First-principles data

Pt2Pd3, thin (100)-oriented layer, about 8 Å thick ({211} on the underlying cubic axes), with Ru for the outermost Pd
functional: DFT-PBE
magnetic moment: 0.37 μB per atom

LiCoF4 (P21/c), (010) surface, 7.2 Å film
functional: r2SCAN+rVV10
remark: not the ground state
magnetic moment: 0.56 μB per atom

Fe3CoNi2 (Pmmm, No. 47)
functional: DFT-PBE
magnetic moment: 1.77 μB per atom

hcp cobalt metal (P63/mmc, No. 194)
functional: DFT-PBEsol
magnetic moment: 1.60 μB per atom
observed: saturation moment per atom 1.7 μB (bulk)